DFT results

Mn2HgS2Te (space group Imm2) | PBEsol (remark: not the ground state) | G_VRH 13.68 GPa | E_Hill 37.61 GPa | largest atomic spin magnetic moment 4.244 μ_B | Hill-averaged Poisson ratio 0.375 | longitudinal sound velocity vl (polycrystalline) 3.498 km/s | S-wave velocity of the polycrystalline material 1.566 km/s
Li3YAs2 (space group P-3m1) | HSE06 | E_form -1.2 eV atom⁻¹